When SrAuAs (P-6m2) (P = 2 GPa) is calculated with DFT-r2SCAN, the ΔV/V is -3.125 %.
We ran DFT-r2SCAN on In3Al2N4Sb (R3m) (P = 1.5 GPa) and found that its ΔV/V is -1.325 %.
We ran DFT-PBEsol on CoPd3 (R-3m) (at 15 GPa) and found that its ΔV/V is -5.993 %.
We ran DFT-r2SCAN on InBi (P4/mmm) (at 2 GPa) and found that its ΔV/V is -4.124 %.